Computed values

formula, space group, case, method, remark, result
Ru, P63/mmc, "randomly placed Ar atoms on Ru sites, 3.1 per 100 lattice sites", DFT-PBEsol, -, "atomic RMSD from ideal lattice sites 0.09 Å; ε₁,max over all cells, relative to the perfect crystal at equal volume, ±2 points 0.2 %"
orthorhombic titanium disilicide (TiSi2), Fddd, "randomly distributed Ru_Ti substitutional defects, defect-to-lattice-site ratio 6.2:100, corresponding to 19% of the titanium positions", DFT-PBEsol, -, "atomic RMSD from ideal lattice sites 0.04 Å; ε₁,max over all cells, relative to the perfect crystal at equal volume, ±2 points 1.0 %"
cubic aluminum (Al), Fm-3m, "randomly distributed Ga_Al substitutional defects, 25.0 defects per 100 lattice sites", DFT-PBEsol, "a cell changed shape, which a film might not allow", "atomic RMSD from ideal lattice sites 0.03 Å; ε₁,max over all cells, relative to the perfect crystal at equal volume, ±2 points 3.8 %"
cubic molybdenum (Mo), Im-3m, "randomly distributed S_Mo substitutional defects, 3.0 defects per 100 lattice sites", DFT-PBEsol, -, "atomic RMSD from ideal lattice sites 0.04 Å; ε₁,max over all cells, relative to the perfect crystal at equal volume, ±2 points 0.1 %"
cubic ruthenium aluminide (RuAl), Pm-3m, "antisite mixing between the sublattices, S = 0.51, where S = 1 is full order and S = 0 a random alloy, magnetic moments started ferromagnetic", DFT-PBEsol, relaxed without spin, "atomic RMSD from ideal lattice sites 0.21 Å; ε₁,max over all cells, relative to the perfect crystal at equal volume, ±2 points 1.4 %"
cubic trimolybdenum silicide (Mo3Si), Pm-3n, "O atoms randomly occupying interstitial sites, 12.0 defects per 100 lattice sites", DFT-PBEsol, the interstitials may not be on their most stable site, "atomic RMSD from ideal lattice sites 0.22 Å; ε₁,max over all cells, relative to the perfect crystal at equal volume, ±2 points 1.4 %; average interstitial–Si coordination number 1; average interstitial–Mo coordination number 3.5"